formula & space group & system & theory & remark & result \\
\hline
Ta2MgN4 & Cc & - & B3LYP & - & computed band gap E_g 2.96 eV \\
TiZr2N2(101) surface & C2/m & - & DFT (r2SCAN) & - & specific surface energy 1.92 J/m² \\
NiCrGdSmSi4 & Pmmn & - & DFT (r2SCAN) & 4f moments left out & max. atomic moment 7.09 μ_B; J_s 0.00 T; absolute value of the spin polarization at E_F 0.00 %; FM stabilisation energy against the most favourable competing order -140 meV per magnetic atom \\
CuSrC & Pmmn & - & DFT (r2SCAN) & - & ΔE_f 0.02 eV/atom \\
MoGe3P5 & P-3m1 & - & r2SCAN+rVV10 & - & density 4.34 g/cm3; energy relative to competing phases 74 meV atom⁻¹; atomisation energy per atom 4.15 eV/atom; D(E_F) 0.03 per eV per atom \\
1T-TiSe2 & P-3m1 & - & derived from the filling of voids (a learned potential's choice of filling) & - & Mg insertion capacity 233 mAh/g \\
Cs2LiGaI6 & Imm2 & - & r2SCAN+rVV10 & - & computed band gap E_g 1.51 eV \\
Be2Sb2O7 & P-1 & (1-11) surface & DFT-PBEsol & - & specific surface energy 1.04 J/m² \\
Fe9Si & P4/mmm & (210) surface & DFT (r2SCAN) & - & specific surface energy 2.39 J/m² \\
TiZr2O6 & P-62m & - & DFT (r2SCAN) & - & mean atomic volume 9.4 Å³ per atom \\
GaIn2MnO6 & P-6m2 & - & r2SCAN+U & - & E(lowest collinear) − E(spin spiral) 6.6 meV per magnetic atom; magnitude of the spin-spiral wave vector q 714 ° per nm; spin-spiral period length 2π/q 5 Å; spin-spiral turn angle between the closest neighbors that turn, measured from collinear alignment 60 deg \\
Sn3S5 & C2/m & - & r2SCAN+rVV10 & - & ΔE_f -0.50 eV/atom \\
OsAu2O6 & P-1 & non-spin-polarized & DFT (r2SCAN) & - & computed minimum direct energy gap 0.50 eV \\
Mn2CoZn & P4/mmm & - & the RPA on formation and cohesion (on r2SCAN's orbitals) & - & RPA cohesive energy 2.67 eV/atom \\
Ga2FeGe(100) surface & P42nm & non-spin-polarized & DFT (r2SCAN) & - & specific surface energy 1.24 J/m² \\
Fe3BiO6 & P63/mcm & - & r2SCAN+U+rVV10 & - & ΔE_f -1.30 eV/atom \\